Crystal & Symmetry & Case & Theory & Result \\
\hline
Mg2CdS3 & P3m1 & (10-11) surface & DFT-r2SCAN & surface energy 0.47 J/m² \\
scandium mercury boride Sc$_2$HgB$_3$ & R$\bar{3}$m & - & DFT-r2SCAN & density 6.88 g/cm³; cohesive energy 5.24 eV/atom; states at Fermi level 0.51 per eV per atom \\
WO$_3$ (tungstic oxide) & P2/c & - & DFT-r2SCAN & shear modulus 26 GPa; Young's modulus 70 GPa \\
Y10O9(O2)6 & C2/m & - & r2SCAN+rVV10 & mean surface energy of the equilibrium shape 0.92 J/m²; share of the equilibrium shape on its main form of face 48 %; flatness of the equilibrium shape 2.04; elongation of the equilibrium shape 1.09; sphericity of the equilibrium shape 0.77; formation energy of a 5 nm particle -3.039 eV per atom \\
AlGa$_{2}$Tc & P4$_{2}$/mnm & (111) slab & PET-MAD & adsorption energy of whole CH4 by a learned potential, which relaxed the structures -0.35 eV \\
magnesium palladium silicide Mg$_3$Pd$_{20}$Si$_6$ & F$\bar{4}$3m & - & DFT-r2SCAN & magnetic moment 0.00 μB per atom \\
Na2PtAu3 & R-3m & - & DFT-r2SCAN & bulk modulus 95 GPa \\
Ba$_3$Hf$_2$O$_6$(O$_2$) & C2/m & - & DFT-HSE06 & formation energy -3.05 eV per atom \\
AgF$_3$ (silver(III) fluoride) & C2/c & - & DFT-HSE06 & theoretical band gap 1.90 eV \\
Pb15RhS32 & P1 & - & DFT-HSE06 & formation energy -0.31 eV per atom \\
CaZn4Al10Te20 & I-4 & - & DFT-HSE06 & theoretical band gap with spin-orbit coupling 2.36 eV; density 4.62 g/cm³; energy above competing phases 23 meV/atom \\
AcHO & P4/nmm & - & DD-r2SCANH with spin-orbit coupling & excess of the least direct gap over the band gap by DD-r2SCANH 0.09 eV \\
Mn$_2$FeRh$_3$PdIn (010) & Pmn2$_1$ & - & RPBE & adsorption energy of O by RPBE 0.61 eV \\
Hg3Cd8MoAsTe8Se3 & P1 & - & r2SCAN+rVV10 & density 6.31 g/cm³; energy above competing phases 151 meV/atom; cohesive energy 2.39 eV/atom \\
sodium thallium uranium oxide NaTl$_7$U$_2$O$_{10}$ & P1 & - & r2SCANh & volume 19.4 Å³ per atom \\
Y$_5$Ge$_3$C (11$\bar{2}$0) & P6$_3$/mcm & - & DFT-r2SCAN & surface energy 1.22 J/m² \\